DFT results

a-Si$_{3}$N$_{4}$ surface bearing 4.3 NH$_{2}$ groups and 4.3 NH groups per nm², pentakis(dimethylamido)tantalum adsorbed, 1.16 nm² surface unit cell | rev-vdW-DF2//r2SCAN+rVV10 (remark: not checked against measurements; one patch of a glass that a learned potential made; the slab has a lower form) | adsorption energy for molecular (undissociated) adsorption, negative if favorable: -0.88 eV
bare Mo(110), 1-hexene adsorbed, 1.12 nm² cell | r2SCAN+rVV10 | adsorption energy for molecular (undissociated) adsorption, negative if favorable: -2.31 eV